{"compound": "N-doped amorphous In-Zn-O (one N_O, In:Zn = 2:1)", "system": "charge 0, with N bonded to Zn at 1.94 Å, Zn at 2.11 Å, In at 2.20 Å, In at 2.21 Å", "method": "DFT-r2SCAN", "remark": "a learned potential made the glass", "net charge on that N (Bader partitioning) [e]": -1.19}
{"compound": "substitutional N at the O site in low-density amorphous InGaZnO₄ (ρ = 5.53 g/cm³)", "system": "charge 0, with N bonded to Ga at 1.92 Å, Ga at 1.93 Å, Zn at 2.01 Å, In at 2.60 Å", "method": "DFT-r2SCAN", "remark": "a learned potential made the glass", "net charge on that N (Bader partitioning) [e]": -1.20}